DFT results

We ran N12 on the BiZrY(100) surface in P4/nmm (10.8-Å-thick slab) (remark: doubtful: it includes the strain energy of another functional's geometry) and found that its surface energy per unit area is 1.36 J/m2.

When the SnTe2(0001) surface in P-3m1 (5.7-Å-thick slab) is calculated with MS-PBEl (remark: doubtful: it includes the strain energy of another functional's geometry), the surface energy per unit area is 0.06 J/m2.

We ran DFT (LDA) on the alpha-MgLiN(110) surface in F-43m (5.3-Å-thick slab) and found that its surface energy per unit area is 1.64 J/m2.

We ran DFT-r2SCAN on the (100) surface of Ag2AlBO4 in I-4 (7.2 Å film) and found that its surface energy per unit area is 1.56 J/m2.

When the Cu2GeSe3(100) surface in Cmc21 (11.7-Å-thick slab) is calculated with SevenNet-l3i5 (machine-learned potential), the surface energy per unit area is 0.16 J/m2.

When the trirutile Cr2TeO6(001) surface (13.7-Å-thick slab) is calculated with DFT-PBEsol, the surface energy per unit area is 0.71 J/m2.

When the GaAuZr(110) surface in F-43m (17.6-Å-thick slab) is calculated with r2SCAN+SOC (remark: doubtful: it includes the strain energy of another functional's geometry), the surface energy per unit area is 1.92 J/m2.

When the In2ScYN4(010) surface in P21/m (5.0-Å-thick slab) is calculated with DFT-r2SCAN, the surface energy per unit area is 2.13 J/m2.

When the Ga3NiRh2Zr3(10-10) surface in P-62m (18.5-Å-thick slab) is calculated with DFT-r2SCAN, the surface energy per unit area is 2.08 J/m2.

We ran r2SCAN+SOC on the YB6(110) surface in Pm-3m (11.5-Å-thick slab) (remark: doubtful: it includes the strain energy of another functional's geometry) and found that its surface energy per unit area is 2.83 J/m2.

When the SnCuAu4Mg2(10-10) surface in R-3m (5.3-Å-thick slab) is calculated with r2SCAN+SOC (remark: doubtful: it includes the strain energy of another functional's geometry), the surface energy per unit area is 0.76 J/m2.

When the CoPrGe(100) surface in P4/nmm (4.1-Å-thick slab) is calculated with DFT-PBEsol, the surface energy per unit area is 1.26 J/m2.

When the IrKCs2H6(110) surface in Fm-3m (9.3-Å-thick slab) is calculated with DFT-HSE06, the surface energy per unit area is 0.32 J/m2.

We ran rMS-RPBEl on the AgAuYCa(110) surface in F-43m (5.0-Å-thick slab) (remark: doubtful: it includes the strain energy of another functional's geometry) and found that its surface energy per unit area is 0.69 J/m2.

When the Pt2Mo(100) surface in Immm (8.2-Å-thick slab) is calculated with DFT-PBEsol, the surface energy per unit area is 2.77 J/m2.

When the β-PbO2(100) surface (10.0-Å-thick slab) is calculated with PET-OMat-S (machine-learned potential), the surface energy per unit area is 0.69 J/m2.

We ran DFT-HSE06 on the (100) surface of LiFeO3 in Pnna (4.8 Å film) (remark: not the ground state; doubtful: it includes the strain energy of another functional's geometry) and found that its surface energy per unit area is 0.97 J/m2.

When the NiPt2Co(11-20) surface in R-3m (12.0-Å-thick slab) is calculated with DFT-r2SCAN, the surface energy per unit area is 2.16 J/m2.

When the (11-20) surface of GdCuGe in P63/mmc (6.3 Å film) is calculated with DFT-PBEsol, the surface energy per unit area is 1.66 J/m2.

We ran DFT (LDA) on the Ga6P5Sb(010) surface in Cm (11.7-Å-thick slab) (remark: doubtful: it includes the strain energy of another functional's geometry) and found that its surface energy per unit area is 1.00 J/m2.

We ran DFT-r2SCAN on the NiMoTiHf(110) surface in F-43m (6.6-Å-thick slab) and found that its surface energy per unit area is 2.34 J/m2.

When the Pt3Fe2Mo(110) surface in P4/mmm (7.6-Å-thick slab) is calculated with WC (remark: doubtful: it includes the strain energy of another functional's geometry), the surface energy per unit area is 2.76 J/m2.

We ran WC on the MoTi4N4(101) surface in I4/m (10.7-Å-thick slab) (remark: doubtful: it includes the strain energy of another functional's geometry) and found that its surface energy per unit area is 2.85 J/m2.

When the (010) surface of CaBiO3 in P21/c (9.0 Å film) is calculated with MACE-MPA-0 (machine-learned potential), the surface energy per unit area is 0.56 J/m2.

When the AuScBaTe3(010) surface in P21/m (13.0-Å-thick slab) is calculated with DFT (LDA) (remark: doubtful: it includes the strain energy of another functional's geometry), the surface energy per unit area is 0.55 J/m2.

We ran PET-OMat-S (machine-learned potential) on the AuLa2Ge(110) surface in Fm-3m (5.3-Å-thick slab) and found that its surface energy per unit area is 0.66 J/m2.

When the VHf2C3(10-10) surface in P-3m1 (10.9-Å-thick slab) is calculated with DFT (LDA) (remark: doubtful: it includes the strain energy of another functional's geometry), the surface energy per unit area is 3.21 J/m2.

When the AlAu(001) surface in P4/nmm (10.5-Å-thick slab) is calculated with DFT-PBEsol, the surface energy per unit area is 1.04 J/m2.

When the Ni2UAs2(100) surface in P4/nmm (6.2-Å-thick slab) is calculated with DFT-PBEsol, the surface energy per unit area is 1.25 J/m2.

When the NbTaC2(100) surface in P4/nmm (4.7-Å-thick slab) is calculated with DFT-HSE06 (remark: doubtful: it includes the strain energy of another functional's geometry), the surface energy per unit area is 3.63 J/m2.

When the (110) surface of Ni3AsS in Pmc21 (9.5 Å film) is calculated with optB88-vdW (remark: doubtful: it includes the strain energy of another functional's geometry), the surface energy per unit area is 1.17 J/m2.

We ran DFT (LDA) on the La2RbCsO4(11-20) surface in P-6m2 (3.7-Å-thick slab) (remark: doubtful: it includes the strain energy of another functional's geometry) and found that its surface energy per unit area is 0.64 J/m2.